First-principles data

the aqueous reaction HCl + Ge(OH)3(NHGeF3) → GeF3Cl + Ge(OH)3(NH2), undissociated molecules at 1 mol/L in pure water, no explicit solvent / LC-ωPBE-D3(BJ)/SMD//B3LYP-D4 (remark: checked against only a few measurements) / G(products) − G(reactants) at 25 °C -11.1 kJ/mol
HF + SiF$_{3}$(SiH$_{2}$OH) → SiF$_{4}$ + SiH$_{3}$(OH) (in water), solutes in molecular (undissociated) form, 1 M in pure water, implicit solvation only / DLPNO-CCSD(T)/CBS//B3LYP-D4 plus ωB97M-V/SMD solvation (remark: checked against only a few measurements; the continuum hydrates HF too weakly) / G(products) − G(reactants) at 25 °C -144.5 kJ/mol
H$_{2}$O + Si(OH)$_{3}$(PH$_{2}$) → Si(OH)$_{4}$ + PH$_{3}$ (in water), solutes in molecular (undissociated) form, 1 M in pure water, implicit solvation only / ωB97M-V/C-PCM//B3LYP-D4 (remark: checked against only a few measurements) / G(products) − G(reactants) at 25 °C -103.4 kJ/mol
the aqueous reaction HF + SiH2(OH)(GeH3) → SiH2F(GeH3) + H2O, undissociated molecules at 1 mol/L in pure water, no explicit solvent / r2SCAN-D4/SMD//B3LYP-D4 (remark: checked against only a few measurements; the continuum hydrates HF too weakly) / G(products) − G(reactants) at 25 °C -32.2 kJ/mol
HF + Zn(OH)(SeH)(H$_{2}$O)$_{2}$ → ZnF(OH)(H$_{2}$O)$_{2}$ + SeH$_{2}$ (in water), solutes in molecular (undissociated) form, 1 M in pure water, implicit solvation only / LC-ωPBE-D3(BJ)/SMD//B3LYP-D4 (remark: checked against only a few measurements; the continuum hydrates HF too weakly) / G(products) − G(reactants) at 25 °C 10.2 kJ/mol
formation of H2O and Zn(OH)(OSH)(H2O)2 from H2O2 and Zn(OH)(SH)(H2O)2 in aqueous solution, un-ionized molecules at 1 M in pure water, without explicit solvation / PBE0-D3(BJ)/SMD//B3LYP-D4 (remark: checked against only a few measurements) / G(products) − G(reactants) at 25 °C -148.4 kJ/mol
the aqueous reaction SiF3(NHBH2) + H2O → BH2(NH2) + SiF3(OH), undissociated molecules at 1 mol/L in pure water, no explicit solvent / DLPNO-CCSD(T)/CBS//B3LYP-D4 plus ωB97M-V/SMD solvation (remark: checked against only a few measurements) / G(products) − G(reactants) at 25 °C -54.7 kJ/mol
HF + SiF$_{3}$(CH$_{2}$Cl) → CH$_{3}$Cl + SiF$_{4}$ (in water), solutes in molecular (undissociated) form, 1 M in pure water, implicit solvation only / r2SCAN-D4/SMD//B3LYP-D4 (remark: checked against only a few measurements; the continuum hydrates HF too weakly) / G(products) − G(reactants) at 25 °C -130.0 kJ/mol
the aqueous reaction NH2OH + SiF2(OH)(CH2SiH3) → SiH3(CH3) + SiF2(OH)(ONH2), undissociated molecules at 1 mol/L in pure water, no explicit solvent / LC-ωPBE-D3(BJ)/SMD//B3LYP-D4 (remark: checked against only a few measurements) / G(products) − G(reactants) at 25 °C -60.9 kJ/mol
H$_{2}$O + SiH$_{2}$(OH)(GeH$_{3}$) → SiH(OH)$_{2}$(GeH$_{3}$) + H$_{2}$ (in water), solutes in molecular (undissociated) form, 1 M in pure water, implicit solvation only / ωB97M-V/C-PCM//B3LYP-D4 (remark: checked against only a few measurements) / G(products) − G(reactants) at 25 °C -87.4 kJ/mol
formation of Al(NH$_{2}$)$_{2}$(NH$_{3}$)(OOH) and Al(NH$_{2}$)$_{3}$(NH$_{3}$) from H$_{2}$O$_{2}$ and Al(NH$_{2}$)$_{2}$(NH$_{3}$)(NHAl(NH$_{2}$)$_{2}$(NH$_{3}$)) in an aqueous medium, solutes in molecular (undissociated) form, 1 M in pure water, implicit solvation only / r2SCAN-D4/SMD//B3LYP-D4 (remark: checked against only a few measurements) / G(products) − G(reactants) at 25 °C -45.3 kJ/mol
Si(CH$_{3}$)$_{2}$(CH$_{2}$Cl)(OSiH$_{3}$) + H$_{2}$O → Si(OH)(CH$_{3}$)$_{2}$(CH$_{2}$Cl) + SiH$_{3}$(OH) (in water), solutes in molecular (undissociated) form, 1 M in pure water, implicit solvation only / r2SCAN-D4/SMD//B3LYP-D4 (remark: checked against only a few measurements) / G(products) − G(reactants) at 25 °C 6.5 kJ/mol